First-principles data

| Compound | Case | Functional | Remark | Activation barrier [eV] | Reverse barrier (from the adsorbed products) [eV] |
|---|---|---|---|---|---|
| otherwise clean Ge(001)-2×1, with one Sb atom as the first atom's partner in its dimer | reaction H* + H* → H2(g) (recombinative desorption) at neighbouring atoms of two dimers in one row (Ge-H and Ge-H), 2.56 nm² cell | rev-vdW-DF2//r²SCAN+rVV10 | r2SCAN+rVV10 missed its lab check on barriers | 1.33 | 0.50 |